First-principles data

Within BEEF-vdW, ordered Ca3Si0.5Ge0.5O (Fm-3m, No. 225) (remark: doubtful: the cell and its end members may not have kept one structure) is found to have a Ca3GeO–Ca3SiO mixing energy (Pm-3m endmembers as reference) of 0.275 meV per atom.